Simulation summary

crystal & symmetry & system & method & remark & ρ_res [μΩ·cm] & concentration-normalised residual resistivity of the defects [μΩ cm per % of sites] \\
\hline
Al3Ti (titanium trialuminide) & I4/mmm & randomly distributed substitutional Ti on Al sites, D022 structure, 3.1 per 100 lattice sites, or 4% of the Al sites, atoms at rest, averaged over directions & PBEsol + Kubo-Greenwood & not checked against measurements & 76.9 & 25 \\
intermetallic Al3Lu & Pm-3m & randomly distributed substitutional Al on Lu sites, 5.8 per 100 lattice sites, or 23% of the Lu sites, atoms at rest, averaged over directions & r2SCAN + Kubo-Greenwood on PBEsol geometries & not checked against measurements & 40.6 & 7.0 \\